bare TiN(100), MoCl5 adsorbed on a full inhibitor layer of p-toluidine (bound by toluidine → C7H8N* + ½ H2; 5.6 per nm²), 1.78 nm² cell | rev-vdW-DF2//r²SCAN+rVV10 (remark: not checked against measurements; the adsorbed precursor is ionized, so this holds only at about one per cell) | E_ads of the molecule (negative = bound): -1.01 eV
clean tungsten (110) surface, tetrakis(dimethylamido)hafnium adsorbed on a full inhibitor layer of hexanethiol (bound by HexSH → C6H13S* + ½ H2; 6.1 per nm²), A = 1.48 nm² per cell | r²SCAN+rVV10 (remark: not checked against measurements) | E_ads of the molecule (negative = bound): -0.52 eV
α-cristobalite SiO2(101) with 4.9 NH2 per nm², Mo(CO)6 adsorbed, 1.63 nm² cell | r²SCAN+rVV10 (remark: not checked against measurements; the slab has a lower form; the surface is metastable, as it has a lower form) | E_ads of the molecule (negative = bound): -0.52 eV
bare TaN(100) (cubic, distorted), bis(ethylcyclopentadienyl)ruthenium adsorbed, A = 1.54 nm² per cell | RPBE//r²SCAN+rVV10 (remark: not checked against measurements; a structure isn't fully relaxed; its electronic state is in doubt; the ideal slab's distortion is peculiar to this cell) | E_ads of the molecule (negative = bound): 0.56 eV
bare CoSi2(111), ending in a Si-Co-Si trilayer, HfCl4 adsorbed on a full inhibitor layer of (dimethylamino)trimethylsilane (bound by SiMe3(NMe2) → SiC5H14N* + H*; 2.7 per nm²), 1.10 nm² cell | rev-vdW-DF2//r²SCAN+rVV10 (remark: not checked against measurements) | E_ads of the molecule (negative = bound): -0.32 eV
clean copper (111) surface, bis(ethylcyclopentadienyl)ruthenium adsorbed on a full inhibitor layer of 1,2-ethanedithiol (bound by ethanedithiol → C2H5S2* + ½ H2; 6.1 per nm²), A = 1.48 nm² per cell | r²SCAN+rVV10 (remark: not checked against measurements) | E_ads of the molecule (negative = bound): -0.74 eV
amorphous Ta2O5 with 4.7 OH per nm², carrying the product of O-H* + Mo(NtBu)2(NMe2)2 → O-Mo(NtBu)2(NMe2)* + HNMe2, H2 adsorbed, 1.27 nm² cell | rev-vdW-DF2//r²SCAN+rVV10 (remark: not checked against measurements; one patch of a glass that a learned potential made; the reference surface relaxed to a lower form; the slab has a lower form) | E_ads of the molecule (negative = bound): -0.05 eV
disordered RuO2 layer on Ru(0001), with 3.8 OH per nm² (a model of ruthenium's native oxide), tetrakis(dimethylamido)titanium adsorbed, 1.57 nm² cell | r²SCAN+rVV10 (remark: not checked against measurements; includes a change of the surface's moments; includes a rearrangement of the surface; one patch of a glass that a learned potential made) | E_ads of the molecule (negative = bound): -3.46 eV